Calculated properties

1. rhombohedral LaAlO3 (space group R-3c), Mo on Al's site: hybrid DFT (HSE06) distance from the Mo atom to its nearest neighbour, O (charge +3) 1.89 Å, displacement of the Mo atom from the lattice site (charge +3) 0.00 Å, distance from the Mo atom to its nearest neighbour, O (charge +2) 1.88 Å, displacement of the Mo atom from the lattice site (charge +2) 0.00 Å, distance from the Mo atom to its nearest neighbour, O (charge +1) 1.96 Å, displacement of the Mo atom from the lattice site (charge +1) 0.00 Å